DFT results

Q: What does rev-vdW-DF2//r2SCAN+rVV10 give for RuO4 adsorbed on a full inhibitor layer of (dimethylamino)trimethylsilane (bound by SiMe3(NMe2) + H* → SiC3H9* + C2H7N; 2.8 per nm²) on a-SiO₂ slab with 4.1 surface OH per nm² (1.45 nm² supercell) (remark: not checked against measurements; one patch of a glass that a learned potential made; the slab has a lower form)?
A: The adsorption energy of the intact molecule, negative when bound is -0.19 eV.